[DFT-r2SCAN] diffusion of the pair of substitutional Cu and a vacancy on Ta sites along the (0001) twin boundary in WC-type TaN (remark: not checked against measurements; not relaxed in its magnetic state): lowest-direction migration energy relative to bulk = 0.03 eV, migration barrier in the easiest direction minus the bulk's, plus the segregation energy = -1.33 eV
[DFT-PBEsol] interstitial F hopping along the (011) twin boundary in C54-type TiSi2, taking a as the shortest and c as the longest cell axis (remark: not checked against measurements; some host atoms leave their sites in the lowest form): lowest-direction migration energy relative to bulk = 0.92 eV, migration barrier in the easiest direction minus the bulk's, plus the segregation energy = -0.27 eV
[RPBE] diffusion of the pair of substitutional S and a vacancy on Ru sites along the coincidence interface of RuAl(110) with Ta-terminated WC-type TaN(0001), 6:10 heterointerface supercell, azimuthal angle 24.7°, misfit strain of 1.6% and -0.5% accommodated in TaN (remark: the same calculation in r2SCAN missed its lab check; an idealized interface; the defect's lowest form includes an antisite, and might come apart; a path might leave an antisite behind): lowest-direction migration energy relative to bulk = 1.59 eV, migration barrier in the easiest direction minus the bulk's, plus the segregation energy = 0.58 eV